FePt2Ni (P4/mmm) by DFT-PBEsol => electronic DOS in a window of about ±0.2 eV centered on the Fermi energy 0.850 states/eV per atom, Fermi velocity averaged over the Fermi surface 3.219 10⁵ m/s, spin polarization P close to the Fermi level -52.43 %, largest on-site spin moment 3.139 Bohr magnetons
FePtNi (P3m1), -1.5% biaxial strain in the (0001) plane, other dimensions held by WC => electronic DOS in a window of about ±0.2 eV centered on the Fermi energy 0.840 states/eV per atom, Fermi velocity averaged over the Fermi surface 4.146 10⁵ m/s, spin polarization P close to the Fermi level -55.93 %, largest on-site spin moment 2.783 Bohr magnetons
Mo<sub>2</sub>Cr (P-3m1) by WC+SOC => electronic DOS in a window of about ±0.2 eV centered on the Fermi energy 0.997 states/eV per atom
TaV<sub>2</sub>MoO<sub>6</sub> (R3) by DFT-PBEsol => electronic DOS in a window of about ±0.2 eV centered on the Fermi energy 0.422 states/eV per atom, spin polarization P close to the Fermi level 73.30 %, largest on-site spin moment 1.404 Bohr magnetons
Se (Pmma), -1.2% biaxial strain in the (100) plane by vdW-DF2 => electronic DOS in a window of about ±0.2 eV centered on the Fermi energy 0.640 states/eV per atom, energy relative to the unstrained structure 1.871 meV atom⁻¹, mean in-plane stress (negative in compression) -0.901 GPa
TiHfSi2 (Pmmm) by PW91 => electronic DOS in a window of about ±0.2 eV centered on the Fermi energy 0.520 states/eV per atom, Fermi velocity averaged over the Fermi surface 4.456 10⁵ m/s
SiGe<sub>7</sub> (Cm), ε<sub>biax</sub> = +2% in the (010) plane, all other strains zero by DFT-PBE => electronic DOS in a window of about ±0.2 eV centered on the Fermi energy 0.032 states/eV per atom, energy relative to the unstrained structure 9.016 meV atom⁻¹, mean in-plane stress (negative in compression) 2.962 GPa
CuSnF<sub>6</sub> (R-3) by PBE+U => electronic DOS in a window of about ±0.2 eV centered on the Fermi energy 0.479 states/eV per atom, spin polarization P close to the Fermi level -100 %, largest on-site spin moment 0.796 Bohr magnetons
PtIrGeSi (Pmn21), +2% uniaxial strain along [010], other dimensions held by DFT-PBEsol => electronic DOS in a window of about ±0.2 eV centered on the Fermi energy 0.171 states/eV per atom, energy relative to the unstrained structure 6.601 meV atom⁻¹, uniaxial stress (tension positive) 6.949 GPa
CaFe<sub>2</sub>HfO<sub>6</sub> (R32) by DFT-PBEsol (remark: doubtful) => electronic DOS in a window of about ±0.2 eV centered on the Fermi energy 0.500 states/eV per atom, spin polarization P close to the Fermi level -63.37 %
Li<sub>2</sub>ScTiRh<sub>4</sub> (R-3m) by DFT-PBE => electronic DOS in a window of about ±0.2 eV centered on the Fermi energy 0.464 states/eV per atom
Li3Al (I4/mmm) by DFT-PBE => electronic DOS in a window of about ±0.2 eV centered on the Fermi energy 0.397 states/eV per atom, Fermi velocity averaged over the Fermi surface 6.648 10⁵ m/s